Simulation summary

Se$_4$TaW (P$\bar{3}$m1, No. 164), uniaxial [1$\bar{1}$00] strain of -0.8%
functional: PBE+D3(BJ)
average strain perpendicular to the loading direction: 0.141 %

In$_8$S$_3$Se$_3$Te$_2$ (P3m1, No. 156), uniaxial [1$\bar{1}$00] strain of -0.8%
functional: PBE+D3(BJ)
average strain perpendicular to the loading direction: 0.216 %

AuPt (P$\bar{6}$m2, No. 187), uniaxial [0001] strain of +0.5%
functional: r2SCAN
average strain perpendicular to the loading direction: -0.147 %

Au2CuSn3 (P-3m1), +0.75% uniaxial strain along [0001]
functional: PBEsol
average strain perpendicular to the loading direction: -0.229 %

NiPd (R$\bar{3}$m, No. 166), uniaxial [11$\bar{2}$0] strain of -0.5%
functional: PBE
average strain perpendicular to the loading direction: 0.157 %

O$_3$SnZn (R3c, No. 161), uniaxial [0001] strain of +1.5%
functional: PBE
average strain perpendicular to the loading direction: -0.374 %

C11b MoSi$_2$, uniaxial [001] strain of +1.2%
functional: PBE
average strain perpendicular to the loading direction: -0.208 %

CsLaNb$_2$O$_7$ (P4/mmm, No. 123), uniaxial [001] strain of +0.75%
functional: PBEsol
average strain perpendicular to the loading direction: -0.133 %

BaFe2TiO6 (R3), +1% uniaxial strain along [0001]
functional: r2SCAN
average strain perpendicular to the loading direction: -0.211 %

MgTe$_4$Zn$_3$ (I$\bar{4}$2m, No. 121), uniaxial [110] strain of -0.8%
functional: PBEsol
average strain perpendicular to the loading direction: 0.242 %

Mo$_2$Ni$_9$Ti (R3m, No. 160), uniaxial [0001] strain of -1%
functional: PBEsol
average strain perpendicular to the loading direction: 0.266 %

AlCu$_2$InO$_4$ (C2/m, No. 12), uniaxial [100] strain of -1%
functional: PBEsol
remark: doubtful
average strain perpendicular to the loading direction: 0.326 %